Relaxed structures from a DFT study of Cr at the Σ3 (111)[1-10] symmetric tilt grain boundary in bcc Mo

They can include metastable forms and reference structures, such as a clean host or a free molecule. Learned potentials proposed many of the starting structures, and made any amorphous part.

A slab (1 Cr and 119 Mo atoms), relaxed in r2SCAN with the first 20 atoms held:
120
Lattice="8.9117 0 0 4.4559 7.7178 0 0 0 39.11" pbc="T T F"
Mo 5.629 3.098 18.113
Mo 10.085 3.098 18.113
Mo 7.857 6.957 18.113
Mo 12.313 6.957 18.113
Mo 1.177 0.522 18.783
Mo 5.633 0.522 18.783
Mo 3.405 4.381 18.783
Mo 7.861 4.381 18.783
Mo 3.335 1.945 20.019
Mo 7.791 1.945 20.019
Mo 5.563 5.804 20.019
Mo 10.019 5.804 20.019
Mo 1.04 0.786 21.205
Mo 5.496 0.786 21.205
Mo 3.268 4.644 21.205
Mo 7.724 4.644 21.205
Mo 5.498 3.351 21.928
Mo 9.954 3.351 21.928
Mo 7.726 7.21 21.928
Mo 12.182 7.21 21.928
Mo 3.404 1.798 6.501
Mo 7.86 1.798 6.501
Mo 5.632 5.657 6.501
Mo 10.088 5.657 6.501
Mo 5.633 3.089 7.221
Mo 10.088 3.089 7.221
Mo 7.861 6.947 7.221
Mo 12.316 6.948 7.221
Mo 1.177 0.515 7.931
Mo 5.633 0.515 7.931
Mo 3.405 4.374 7.931
Mo 7.861 4.373 7.931
Mo 3.405 1.803 8.952
Mo 7.861 1.803 8.952
Mo 5.633 5.662 8.952
Mo 10.089 5.662 8.952
Mo 5.633 3.088 9.84
Mo 10.089 3.088 9.84
Mo 7.861 6.947 9.84
Mo 12.317 6.947 9.84
Mo 1.177 0.518 10.788
Mo 5.633 0.518 10.788
Mo 3.405 4.377 10.788
Mo 7.861 4.377 10.788
Mo 3.405 1.805 11.69
Mo 7.861 1.805 11.69
Mo 5.633 5.664 11.69
Mo 10.089 5.664 11.69
Mo 5.634 3.088 12.614
Mo 10.089 3.088 12.614
Mo 7.862 6.947 12.614
Mo 12.317 6.947 12.614
Mo 1.178 0.516 13.509
Mo 5.634 0.516 13.509
Mo 3.406 4.375 13.509
Mo 7.862 4.375 13.509
Mo 3.406 1.8 14.419
Mo 7.862 1.8 14.419
Mo 5.634 5.659 14.419
Mo 10.09 5.659 14.419
Mo 5.635 3.089 15.319
Mo 10.091 3.089 15.319
Mo 7.863 6.948 15.319
Mo 12.319 6.948 15.319
Mo 1.176 0.524 16.219
Mo 5.631 0.524 16.219
Mo 3.403 4.383 16.219
Mo 7.859 4.383 16.22
Mo 3.407 1.801 17.153
Mo 7.863 1.802 17.153
Mo 5.635 5.66 17.153
Mo 10.091 5.66 17.153
Mo 3.266 2.073 22.866
Mo 7.722 2.074 22.866
Mo 5.494 5.932 22.866
Mo 9.95 5.932 22.865
Mo 1.042 0.782 23.8
Mo 5.498 0.783 23.801
Mo 3.27 4.64 23.801
Mo 7.725 4.64 23.801
Mo 5.494 3.359 24.685
Mo 9.95 3.359 24.684
Mo 7.722 7.218 24.684
Mo 12.177 7.218 24.684
Mo 3.265 2.07 25.589
Mo 7.722 2.07 25.589
Mo 5.494 5.93 25.589
Mo 9.95 5.929 25.586
Mo 1.039 0.783 26.491
Mo 5.495 0.782 26.494
Mo 3.266 4.642 26.494
Mo 7.723 4.642 26.494
Mo 5.495 3.357 27.413
Mo 9.951 3.363 27.409
Mo 7.728 7.213 27.409
Mo 12.173 7.213 27.409
Mo 3.269 2.072 28.324
Mo 7.72 2.072 28.324
Mo 5.495 5.927 28.324
Mo 9.95 5.93 28.327
Mo 1.039 0.782 29.242
Mo 5.495 0.783 29.272
Mo 3.267 4.64 29.272
Mo 7.722 4.64 29.272
Mo 9.95 3.348 30.14
Mo 7.716 7.217 30.14
Mo 12.184 7.217 30.14
Mo 5.495 3.354 30.154
Mo 3.246 2.053 31.156
Mo 7.743 2.053 31.156
Mo 5.495 5.949 31.158
Mo 9.95 5.925 31.178
Cr 1.039 0.782 31.74
Mo 5.495 0.775 31.888
Mo 3.26 4.643 31.888
Mo 7.728 4.643 31.888
Mo 9.95 3.221 32.571
Mo 5.494 3.349 32.591
Mo 7.613 7.27 32.571
Mo 12.288 7.271 32.571

A slab (1 Cr and 119 Mo atoms, net moment 3 μB), relaxed in r2SCAN with the first 20 atoms held:
120
Lattice="8.9117 0 0 4.4559 7.7178 0 0 0 39.11" pbc="T T F"
Mo 5.629 3.098 18.113
Mo 10.085 3.098 18.113
Mo 7.857 6.957 18.113
Mo 12.313 6.957 18.113
Mo 1.177 0.522 18.783
Mo 5.633 0.522 18.783
Mo 3.405 4.381 18.783
Mo 7.861 4.381 18.783
Mo 3.335 1.945 20.019
Mo 7.791 1.945 20.019
Mo 5.563 5.804 20.019
Mo 10.019 5.804 20.019
Mo 1.04 0.786 21.205
Mo 5.496 0.786 21.205
Mo 3.268 4.644 21.205
Mo 7.724 4.644 21.205
Mo 5.498 3.351 21.928
Mo 9.954 3.351 21.928
Mo 7.726 7.21 21.928
Mo 12.182 7.21 21.928
Mo 3.405 1.798 6.503
Mo 7.861 1.798 6.503
Mo 5.632 5.657 6.503
Mo 10.088 5.657 6.503
Mo 5.633 3.089 7.223
Mo 10.089 3.089 7.223
Mo 7.861 6.947 7.223
Mo 12.316 6.947 7.223
Mo 1.177 0.514 7.933
Mo 5.633 0.515 7.933
Mo 3.405 4.373 7.933
Mo 7.861 4.373 7.933
Mo 3.405 1.803 8.954
Mo 7.861 1.803 8.954
Mo 5.633 5.661 8.954
Mo 10.089 5.661 8.954
Mo 5.633 3.088 9.842
Mo 10.089 3.088 9.842
Mo 7.861 6.947 9.842
Mo 12.317 6.947 9.842
Mo 1.177 0.518 10.789
Mo 5.633 0.517 10.789
Mo 3.405 4.376 10.789
Mo 7.861 4.376 10.789
Mo 3.405 1.804 11.691
Mo 7.861 1.804 11.691
Mo 5.633 5.664 11.691
Mo 10.089 5.664 11.691
Mo 5.634 3.088 12.615
Mo 10.09 3.088 12.615
Mo 7.862 6.947 12.615
Mo 12.318 6.947 12.615
Mo 1.178 0.516 13.51
Mo 5.634 0.516 13.51
Mo 3.406 4.374 13.51
Mo 7.862 4.374 13.51
Mo 3.407 1.801 14.42
Mo 7.862 1.801 14.42
Mo 5.634 5.659 14.42
Mo 10.09 5.659 14.42
Mo 5.635 3.089 15.32
Mo 10.091 3.089 15.32
Mo 7.863 6.948 15.32
Mo 12.319 6.948 15.32
Mo 1.176 0.524 16.22
Mo 5.631 0.524 16.221
Mo 3.404 4.383 16.221
Mo 7.859 4.383 16.221
Mo 3.407 1.801 17.154
Mo 7.863 1.801 17.154
Mo 5.635 5.661 17.154
Mo 10.091 5.66 17.153
Mo 3.264 2.073 22.862
Mo 7.723 2.073 22.862
Mo 5.494 5.934 22.862
Mo 9.95 5.933 22.865
Mo 1.042 0.782 23.799
Mo 5.498 0.78 23.796
Mo 3.268 4.642 23.796
Mo 7.727 4.641 23.795
Mo 5.494 3.359 24.674
Mo 9.95 3.358 24.683
Mo 7.72 7.219 24.682
Mo 12.179 7.219 24.682
Mo 3.274 2.076 25.586
Mo 7.714 2.076 25.586
Mo 5.494 5.922 25.586
Mo 9.95 5.93 25.585
Mo 1.039 0.784 26.493
Mo 5.495 0.784 26.495
Mo 3.266 4.643 26.495
Mo 7.723 4.643 26.495
Mo 5.495 3.358 27.431
Mo 9.951 3.355 27.403
Mo 7.721 7.218 27.403
Mo 12.181 7.218 27.403
Mo 3.266 2.071 28.321
Mo 7.724 2.071 28.322
Mo 5.495 5.933 28.321
Mo 9.951 5.931 28.328
Mo 1.039 0.784 29.249
Mo 5.495 0.778 29.255
Mo 3.262 4.646 29.254
Mo 7.728 4.645 29.253
Mo 5.495 3.356 30.148
Mo 7.704 7.226 30.149
Mo 12.198 7.226 30.149
Mo 9.951 3.336 30.151
Mo 3.295 2.083 31.122
Mo 7.696 2.083 31.123
Mo 5.496 5.897 31.125
Mo 9.951 5.927 31.086
Mo 5.495 0.729 31.861
Mo 1.039 0.786 31.869
Mo 3.22 4.669 31.86
Mo 7.77 4.669 31.861
Mo 9.951 3.322 32.61
Mo 7.697 7.226 32.608
Mo 12.206 7.226 32.608
Cr 5.495 3.356 32.777

A slab (1 Cr and 119 Mo atoms), relaxed in r2SCAN with the first 20 atoms held:
120
Lattice="8.9117 0 0 4.4559 7.7178 0 0 0 39.11" pbc="T T F"
Mo 5.629 3.098 18.113
Mo 10.085 3.098 18.113
Mo 7.857 6.957 18.113
Mo 12.313 6.957 18.113
Mo 1.177 0.522 18.783
Mo 5.633 0.522 18.783
Mo 3.405 4.381 18.783
Mo 7.861 4.381 18.783
Mo 3.335 1.945 20.019
Mo 7.791 1.945 20.019
Mo 5.563 5.804 20.019
Mo 10.019 5.804 20.019
Mo 1.04 0.786 21.205
Mo 5.496 0.786 21.205
Mo 3.268 4.644 21.205
Mo 7.724 4.644 21.205
Mo 5.498 3.351 21.928
Mo 9.954 3.351 21.928
Mo 7.726 7.21 21.928
Mo 12.182 7.21 21.928
Mo 3.404 1.798 6.502
Mo 7.86 1.798 6.502
Mo 5.632 5.657 6.502
Mo 10.088 5.657 6.502
Mo 5.633 3.089 7.222
Mo 10.088 3.089 7.222
Mo 7.861 6.948 7.222
Mo 12.316 6.948 7.222
Mo 1.177 0.515 7.932
Mo 5.633 0.515 7.932
Mo 3.405 4.373 7.932
Mo 7.861 4.374 7.932
Mo 3.405 1.803 8.953
Mo 7.861 1.803 8.953
Mo 5.633 5.662 8.953
Mo 10.089 5.662 8.953
Mo 5.633 3.089 9.841
Mo 10.089 3.089 9.841
Mo 7.861 6.947 9.841
Mo 12.317 6.947 9.841
Mo 1.177 0.518 10.788
Mo 5.633 0.518 10.788
Mo 3.405 4.377 10.788
Mo 7.861 4.377 10.788
Mo 3.405 1.805 11.69
Mo 7.861 1.805 11.69
Mo 5.633 5.664 11.69
Mo 10.089 5.664 11.691
Mo 5.634 3.088 12.614
Mo 10.089 3.088 12.614
Mo 7.862 6.947 12.614
Mo 12.318 6.947 12.614
Mo 1.178 0.516 13.51
Mo 5.634 0.516 13.51
Mo 3.406 4.375 13.51
Mo 7.862 4.375 13.51
Mo 3.406 1.8 14.419
Mo 7.862 1.8 14.419
Mo 5.634 5.659 14.419
Mo 10.09 5.659 14.419
Mo 5.635 3.089 15.32
Mo 10.091 3.089 15.32
Mo 7.863 6.948 15.32
Mo 12.319 6.948 15.32
Mo 1.176 0.524 16.22
Mo 5.631 0.524 16.22
Mo 3.404 4.383 16.22
Mo 7.859 4.383 16.22
Mo 3.407 1.802 17.153
Mo 7.863 1.802 17.153
Mo 5.635 5.66 17.153
Mo 10.091 5.66 17.153
Mo 3.266 2.073 22.866
Mo 7.722 2.073 22.866
Mo 5.494 5.933 22.865
Mo 9.95 5.932 22.866
Mo 1.042 0.782 23.8
Mo 5.497 0.782 23.799
Mo 3.27 4.641 23.8
Mo 7.725 4.641 23.8
Mo 5.493 3.359 24.682
Mo 9.949 3.359 24.684
Mo 7.721 7.218 24.684
Mo 12.178 7.218 24.684
Mo 3.268 2.071 25.588
Mo 7.72 2.071 25.588
Mo 5.494 5.926 25.588
Mo 9.95 5.929 25.585
Mo 1.039 0.783 26.497
Mo 5.495 0.785 26.492
Mo 3.269 4.64 26.492
Mo 7.72 4.64 26.492
Mo 5.495 3.357 27.429
Mo 9.951 3.361 27.406
Mo 7.726 7.214 27.406
Mo 12.175 7.214 27.406
Mo 3.283 2.08 28.328
Mo 7.705 2.08 28.328
Mo 5.494 5.911 28.328
Mo 9.95 5.93 28.318
Mo 1.039 0.782 29.243
Mo 5.495 0.807 29.256
Mo 3.289 4.628 29.257
Mo 7.7 4.628 29.257
Mo 9.95 3.351 30.131
Mo 7.719 7.215 30.131
Mo 12.181 7.215 30.131
Cr 5.495 3.355 30.171
Mo 3.29 2.079 31.127
Mo 7.7 2.079 31.127
Mo 5.495 5.898 31.126
Mo 9.951 5.923 31.138
Mo 5.495 0.775 31.846
Mo 3.263 4.643 31.846
Mo 7.727 4.643 31.846
Mo 1.039 0.78 31.855
Mo 5.495 3.349 32.495
Mo 9.951 3.336 32.578
Mo 7.713 7.214 32.579
Mo 12.189 7.214 32.579

A slab (1 Cr and 120 Mo atoms, net moment 3.6 μB), relaxed in r2SCAN with the first 20 atoms held:
121
Lattice="8.9117 0 0 4.4559 7.7178 0 0 0 39.11" pbc="T T F"
Mo 5.629 3.098 18.113
Mo 10.085 3.098 18.113
Mo 7.857 6.957 18.113
Mo 12.313 6.957 18.113
Mo 1.177 0.522 18.783
Mo 5.633 0.522 18.783
Mo 3.405 4.381 18.783
Mo 7.861 4.381 18.783
Mo 3.335 1.945 20.019
Mo 7.791 1.945 20.019
Mo 5.563 5.804 20.019
Mo 10.019 5.804 20.019
Mo 1.04 0.786 21.205
Mo 5.496 0.786 21.205
Mo 3.268 4.644 21.205
Mo 7.724 4.644 21.205
Mo 5.498 3.351 21.928
Mo 9.954 3.351 21.928
Mo 7.726 7.21 21.928
Mo 12.182 7.21 21.928
Mo 3.404 1.797 6.502
Mo 7.86 1.797 6.502
Mo 5.632 5.656 6.502
Mo 10.088 5.656 6.502
Mo 5.633 3.088 7.222
Mo 10.088 3.088 7.222
Mo 7.86 6.947 7.222
Mo 12.316 6.947 7.222
Mo 1.177 0.514 7.932
Mo 5.633 0.514 7.932
Mo 3.405 4.373 7.932
Mo 7.86 4.373 7.932
Mo 3.405 1.802 8.953
Mo 7.861 1.802 8.953
Mo 5.633 5.661 8.953
Mo 10.089 5.661 8.953
Mo 5.633 3.088 9.841
Mo 10.089 3.088 9.841
Mo 7.861 6.947 9.841
Mo 12.317 6.947 9.841
Mo 1.177 0.517 10.788
Mo 5.633 0.517 10.788
Mo 3.405 4.376 10.788
Mo 7.861 4.376 10.788
Mo 3.405 1.804 11.69
Mo 7.861 1.804 11.69
Mo 5.633 5.663 11.69
Mo 10.089 5.663 11.69
Mo 5.634 3.088 12.614
Mo 10.089 3.088 12.614
Mo 7.862 6.947 12.614
Mo 12.317 6.947 12.614
Mo 1.178 0.515 13.509
Mo 5.634 0.515 13.509
Mo 3.406 4.374 13.509
Mo 7.862 4.374 13.51
Mo 3.406 1.8 14.42
Mo 7.862 1.8 14.42
Mo 5.634 5.659 14.42
Mo 10.09 5.659 14.42
Mo 5.635 3.089 15.32
Mo 10.091 3.089 15.32
Mo 7.863 6.948 15.32
Mo 12.319 6.948 15.32
Mo 1.176 0.524 16.22
Mo 5.631 0.524 16.22
Mo 3.404 4.383 16.22
Mo 7.859 4.383 16.22
Mo 3.407 1.802 17.154
Mo 7.863 1.802 17.153
Mo 5.635 5.66 17.153
Mo 10.091 5.66 17.153
Mo 3.266 2.074 22.865
Mo 7.722 2.074 22.867
Mo 5.494 5.933 22.867
Mo 9.949 5.933 22.867
Mo 1.04 0.782 23.796
Mo 5.498 0.782 23.796
Mo 3.269 4.643 23.796
Mo 7.725 4.642 23.797
Mo 5.493 3.36 24.686
Mo 9.95 3.36 24.686
Mo 7.721 7.22 24.687
Mo 12.177 7.22 24.689
Mo 3.266 2.073 25.584
Mo 7.721 2.075 25.587
Mo 5.495 5.93 25.586
Mo 9.948 5.93 25.586
Mo 1.037 0.785 26.503
Mo 5.495 0.785 26.503
Mo 3.266 4.646 26.502
Mo 7.722 4.645 26.494
Mo 5.492 3.359 27.413
Mo 9.952 3.359 27.413
Mo 7.722 7.221 27.412
Mo 12.178 7.219 27.406
Mo 3.266 2.075 28.318
Mo 7.722 2.075 28.329
Mo 5.493 5.934 28.33
Mo 9.95 5.934 28.33
Mo 1.024 0.778 29.247
Mo 5.508 0.778 29.247
Mo 7.722 4.645 29.244
Mo 3.266 4.662 29.248
Mo 5.488 3.356 30.162
Mo 9.955 3.356 30.162
Mo 7.722 7.225 30.162
Mo 12.178 7.218 30.173
Mo 3.266 2.071 31.042
Mo 7.722 2.066 31.148
Mo 5.491 5.931 31.149
Mo 9.953 5.931 31.149
Mo 1.044 0.791 31.917
Mo 5.488 0.791 31.917
Mo 3.266 4.639 31.918
Mo 7.722 4.645 31.873
Mo 5.531 3.378 32.645
Mo 9.913 3.378 32.645
Mo 7.722 7.174 32.644
Mo 12.177 7.216 32.645
Cr 3.266 2.071 33.603
